Simulation summary

formula  space group  theory  net spin magnetic moment including spin–orbit interaction [μB per formula unit]
Ba3Pt2O7  Cc  DFT-r2SCAN  0.86